Q: What does ωB97M-V//PBE0-D3(BJ) give for the gas-phase reaction AlH(CH3)2 → Al(CH3)2 + H (remark: not checked against measurements)?
A: The reaction enthalpy at 298 K is 362.9 kJ/mol.